Simulation summary

Calculations on CoTa (Pm-3m, cubic) with EAM (force field) (remark: not the ground state) yield an elastic stiffness constant C11 of 152.3 GPa, an elastic stiffness constant C12 of 166.6 GPa and an elastic stiffness constant C44 of 91.53 GPa.
With PET-OMAD-S (machine-learned potential), we obtain for Ca2Cu5Al2 (P4/mmm) an elastic stiffness constant C11 of 90.18 GPa, an elastic stiffness constant C12 of 59.64 GPa, an elastic stiffness constant C13 of 59.51 GPa, an elastic stiffness constant C33 of 102.0 GPa and an elastic stiffness constant C44 of -241.6 GPa.
With PET-OMat-S (machine-learned potential), we obtain for AuMg4PdPt2 (R-3m, rhombohedral) an elastic stiffness constant C11 of 167.3 GPa, an elastic stiffness constant C12 of 83.52 GPa, an elastic stiffness constant C13 of 60.35 GPa, an elastic stiffness constant C33 of 189.4 GPa and an elastic stiffness constant C44 of 19.36 GPa.
Calculations on CsAgBr2Cl (I4/mmm) with MACE-MPA-0 (machine-learned potential) yield an elastic stiffness constant C11 of 29.96 GPa, an elastic stiffness constant C12 of 18.45 GPa, an elastic stiffness constant C13 of 4.12 GPa, an elastic stiffness constant C33 of 25.87 GPa and an elastic stiffness constant C44 of 5.47 GPa.
With r²SCAN+D3(BJ), we obtain for α-nitrogen (N) (remark: doubtful: the cell is unstable against strain in DFT) an elastic stiffness constant C11 of -2.27 GPa, an elastic stiffness constant C12 of 5.02 GPa and an elastic stiffness constant C44 of 0.90 GPa. Measurements on N (Pa-3) find a C11 of 2.8 GPa (α, 10 K), a C12 of 2 GPa (α, 15 K, ultrasonic) and a C44 of 1.35 GPa (α, 10 K).
With PBEsol, we obtain for MgY3Sn2 (P4/mmm) (remark: doubtful: the cell is unstable against strain in DFT) an elastic stiffness constant C11 of 38.16 GPa, an elastic stiffness constant C12 of 83.20 GPa, an elastic stiffness constant C13 of 53.24 GPa, an elastic stiffness constant C33 of 73.26 GPa and an elastic stiffness constant C44 of 7.75 GPa.
With EAM (force field), we obtain for Co3W (Pm-3n, cubic) an elastic stiffness constant C11 of 351.1 GPa, an elastic stiffness constant C12 of 109.0 GPa and an elastic stiffness constant C44 of -11.73 GPa.
With r2SCAN, we obtain for AgCoSb6 (R-3, rhombohedral) (remark: doubtful: the cell is unstable against strain in DFT) an elastic stiffness constant C11 of 6.88 GPa, an elastic stiffness constant C12 of 144.2 GPa, an elastic stiffness constant C13 of 48.12 GPa, an elastic stiffness constant C33 of 85.54 GPa and an elastic stiffness constant C44 of 16.80 GPa.
Calculations on C6HgN6Ni (Fm-3m, cubic) (on the lattice of NiZnC6N6) with SG4 yield an elastic stiffness constant C11 of 166.3 GPa, an elastic stiffness constant C12 of 65.77 GPa and an elastic stiffness constant C44 of -8.41 GPa.
With PET-MAD-S 1.6 (machine-learned potential), we obtain for GaIr2Ti (Fm-3m, cubic) (on the lattice of Ir2ZnGa) an elastic stiffness constant C11 of 178.1 GPa, an elastic stiffness constant C12 of 334.1 GPa and an elastic stiffness constant C44 of 142.5 GPa.
With HSE06, we obtain for Cl2HfSe (R3m, rhombohedral) (remark: doubtful: the cell is unstable against strain in DFT) an elastic stiffness constant C11 of 104.8 GPa, an elastic stiffness constant C12 of 125.0 GPa, an elastic stiffness constant C13 of 30.82 GPa, an elastic stiffness constant C33 of 125.1 GPa and an elastic stiffness constant C44 of 29.92 GPa.
Calculations on bcc Pt with MACE-MPA-0 (machine-learned potential) (remark: doubtful: the cell is unstable against strain in DFT) yield an elastic stiffness constant C11 of 215.1 GPa, an elastic stiffness constant C12 of 296.7 GPa and an elastic stiffness constant C44 of 115.4 GPa.
Calculations on Ti3NbAl2 (P4/mmm) with PET-OMat-S (machine-learned potential) yield an elastic stiffness constant C11 of 122.0 GPa, an elastic stiffness constant C12 of 126.3 GPa, an elastic stiffness constant C13 of 95.77 GPa, an elastic stiffness constant C33 of 149.1 GPa and an elastic stiffness constant C44 of 74.62 GPa.
Calculations on CuNiPt (P3m1, trigonal) with SevenNet-0 (machine-learned potential) yield an elastic stiffness constant C11 of 293.3 GPa, an elastic stiffness constant C12 of 180.0 GPa, an elastic stiffness constant C13 of 109.5 GPa, an elastic stiffness constant C33 of 270.7 GPa and an elastic stiffness constant C44 of -50.18 GPa.
With EAM (force field), we obtain for PtCu3Al6 (P3m1) an elastic stiffness constant C11 of 100.8 GPa, an elastic stiffness constant C12 of 101.1 GPa, an elastic stiffness constant C13 of 62.32 GPa, an elastic stiffness constant C33 of 124.1 GPa and an elastic stiffness constant C44 of 14.91 GPa.
With r2SCAN, we obtain for CdNi2Sc3 (P4/mmm, tetragonal) (remark: doubtful) an elastic stiffness constant C11 of 133.9 GPa and an elastic stiffness constant C12 of 78.15 GPa.